At the PBE level, orthorhombic Sn2PbBaO6 [Pmm2] (remark: doubtful) shows a harmonic average of the effective mass of holes over crystal directions of 1.280 m_e.

According to LDA, CsRbSnBrCl5 [Imm2] has a harmonic average of the effective mass of holes over crystal directions of 1.040 m_e, a highest Γ-point phonon frequency of the simulation cell of 292.4 1/cm and an enthalpy of mixing ΔH_mix from the F-43m end members CsRbSnBr6 and CsRbSnCl6 of 4.071 meV atom⁻¹.

According to PBEsol, rhombohedral ZrZnO3 [R3c] (remark: doubtful) has a harmonic average of the effective mass of holes over crystal directions of 2.876 m_e.

At the PBEsol level, orthorhombic Bi3ScO4S2 [Amm2] shows a harmonic average of the effective mass of holes over crystal directions of 0.557 m_e.

According to PBEsol, rhombohedral ordered Na0.75Li0.25NbO3 [R3] (remark: doubtful) has a harmonic average of the effective mass of holes over crystal directions of 3.327 m_e.

At the PBEsol level, monoclinic ordered Sc0.5Ga0.5YN2 [Pm] shows a harmonic average of the effective mass of holes over crystal directions of 1.040 m_e, an isotropic shear modulus μ (Hill approximation) of 39.67 GPa, an isotropic Young's modulus in the Voigt–Reuss–Hill (VRH) scheme of 107.5 GPa, a highest Γ-point phonon frequency of the simulation cell of 649.0 1/cm, a νH of 0.355 and an aggregate compressional wave velocity VP of 6.047 km s⁻¹.

At the PBE+D3(BJ) level, monoclinic ordered In0.75Ga0.25Te0.5Se0.5 [Cm] (remark: doubtful: the gap is so narrow that the bands may be inverted) shows a harmonic average of the effective mass of holes over crystal directions of 0.121 m_e.

At the PBE level, orthorhombic ordered Li4Si0.5Ge0.5O4 [Amm2] (remark: doubtful) shows a harmonic average of the effective mass of holes over crystal directions of 2.999 m_e.

At the PBE+D3 level, a 2D sheet of monoclinic ordered Sb2Se1.5Te1.5 [C2/m] (2 layers thick) (remark: doubtful: the gap is so narrow that the bands may be inverted) shows a harmonic average of the effective mass of holes over crystal directions of 0.232 m_e.

According to PBE, monoclinic Sn3Cd2ZnO6 [Cm] has a harmonic average of the effective mass of holes over crystal directions of 0.353 m_e and an enthalpy of mixing ΔH_mix from the Cm end members CdSnO2 and ZnSnO2 of 8.602 meV atom⁻¹.

According to LDA, monoclinic Pb6SeS2Te3 [Cm] has a harmonic average of the effective mass of holes over crystal directions of 0.165 m_e.

According to revTPSS, monoclinic Ga3In3Se4Te2 [Cm] has a harmonic average of the effective mass of holes over crystal directions of 0.166 m_e.

At the LAK level, cubic VLi3S4 [P-43m] shows a harmonic average of the effective mass of holes over crystal directions of 1.875 m_e.

At the rev-vdW-DF2 level, hexagonal ordered Ge1.5Sn1.5N4 [P-6] (remark: doubtful) shows a harmonic average of the effective mass of holes over crystal directions of 2.262 m_e.

At the PBE+D3(BJ) level, monoclinic ordered GeAs0.5P0.5 [Cm] shows a harmonic average of the effective mass of holes over crystal directions of 0.309 m_e.

At the TASK level, BiScSb2Se2Te4 [Pm] shows a harmonic average of the effective mass of holes over crystal directions of 0.477 m_e.

According to vdW-DF-cx, monoclinic Ni2MnCl6 [C2/m] (remark: doubtful) has a harmonic average of the effective mass of holes over crystal directions of 1.784 m_e.

According to PBE, trigonal Sc2YF9 [P-3m1] (remark: doubtful) has a harmonic average of the effective mass of holes over crystal directions of 3.604 m_e.

According to LDA, rock-salt SrS [Fm-3m] has a harmonic average of the effective mass of holes over crystal directions of 0.470 m_e.

According to PBE, tetragonal HgPdRbCsI6 [I-4m2] (remark: doubtful) has a harmonic average of the effective mass of holes over crystal directions of 1.263 m_e.

At the PBE level, monoclinic ordered W0.75Mo0.25S1.25Te0.5Se0.25 [Pm] shows a harmonic average of the effective mass of holes over crystal directions of 0.969 m_e.

At the r2SCAN level, Cd4ZnTe5 [R3m] shows a harmonic average of the effective mass of holes over crystal directions of 0.220 m_e.

According to r2SCAN, cubic ordered AlSb0.25P0.75 [P-43m] has a harmonic average of the effective mass of holes over crystal directions of 0.303 m_e, a highest Γ-point phonon frequency of the simulation cell of 414.0 1/cm and an enthalpy of mixing ΔH_mix from the F-43m end members AlSb and AlP of 67.76 meV atom⁻¹.

According to revPBE+D3(BJ), monoclinic ordered In0.75Ga0.25Se [Pm] has a harmonic average of the effective mass of holes over crystal directions of 0.141 m_e.